NiCoIr2 (I-4m2) | HSE06 (remark: doubtful: a missing or small moment may come from starting with too little spin, or none) | average volume per atom 12.1 Å³/atom
stannite InMn2CuSe4, -2.25% biaxial strain in the (001) plane | r2SCAN+rVV10 | largest atomic spin magnetic moment 4.311 μ_B | strain-induced change in total energy 4.134 meV per atom | mean in-plane stress (negative in compression) -1.228 GPa
Pd2AuNi5 (Cmmm) | EAM (force field) | VRH shear modulus G 44.98 GPa | VRH Young's modulus 121.9 GPa | highest Gamma-point phonon wavenumber of the calculated cell 255.8 cm-1 | mixing energy relative to Ni3Pd and Au3Pd in the I4/mmm structure -1.751 meV per atom | ν_VRH 0.355 | aggregate compressional wave velocity V_P 4.200 km/s
Zr4Si2CN (P-3m1), -1.5% biaxial strain in the (0001) plane | r2SCAN (remark: without LO-TO splitting) | highest Γ-point phonon frequency 574 cm-1